{"compound": "Ti2RuNiBi2", "space_group": "I-42d, #122", "method": "hybrid DFT (HSE06)", "formation energy from the elements [eV per atom]": -0.44}
{"compound": "MnZn2Al6", "space_group": "P-62c, #190", "method": "hybrid DFT (HSE06)", "remark": "doubtful: it includes the strain energy of another functional's geometry", "formation energy from the elements [eV per atom]": 0.05}